Computed values

CsTlCoBr4 in No. 11 / r²SCAN+U+rVV10 shifted to the HSE06 gap / n_∞ 1.89 / ε_inf 3.58 / n(589 nm) 1.95 / birefringence in the long-wavelength limit 0.044 / birefringence Δn at 589 nm 0.048 / constringence 23
NdNpO2I2 in No. 99 / r²SCAN+rVV10 shifted to the HSE06 gap / n_∞ 2.10 / ε_inf 4.42 / n(589 nm) 2.16 / birefringence in the long-wavelength limit 0.126 / birefringence Δn at 589 nm 0.148 / constringence 25
Zn2PdCl6 in C2/c / r²SCAN+rVV10 shifted to the HSE06 gap / n_∞ 1.89 / ε_inf 3.59 / n(589 nm) 1.95 / birefringence in the long-wavelength limit 0.227 / birefringence Δn at 589 nm 0.270 / constringence 21
NaTl2CeI6 in No. 146 / r²SCAN+U shifted to the HSE06 gap / n_∞ 1.90 / ε_inf 3.62 / n(589 nm) 1.95 / birefringence in the long-wavelength limit 0.025 / birefringence Δn at 589 nm 0.028 / constringence 26